Computed values

hybrid DFT (HSE06) predicts that a hafnium-site vacancy (V_Hf) in baddeleyite-type HfO₂ (charge -1, spin 1/2, about C1 symmetry, nucleus: O with 1 O at 1.32 Å and 1 Hf at 2.73 Å, part of the defect and with the most spin) (remark: the state is in doubt) has an a_iso(¹⁷O) of -52.2 MHz, an anisotropic ¹⁷O hyperfine coupling constant b (A∥ = a + 2b) of -110 MHz, a ¹⁷O quadrupolar coupling constant C_Q of 18.1 MHz, a η_EFG of 0.63, a site spin magnetisation (Voronoi-cell integration) of 0.645 electrons and a local s-channel spin population (PAW-sphere projection) of 0.011 electrons. hybrid DFT (HSE06) gives a fluorine interstitial (Fᵢ) in α-quartz SiO₂ in P3₂21 (charge 0, spin 1/2, about C1 symmetry, nucleus: O with 2 Si at 1.68 to 2.04 Å, with the most spin) an a_iso(¹⁷O) of -51.4 MHz, an anisotropic ¹⁷O hyperfine coupling constant b (A∥ = a + 2b) of -126 MHz, a ¹⁷O quadrupolar coupling constant C_Q of -12.8 MHz, a η_EFG of 0.66, a site spin magnetisation (Voronoi-cell integration) of 0.813 electrons and a local s-channel spin population (PAW-sphere projection) of 0.012 electrons.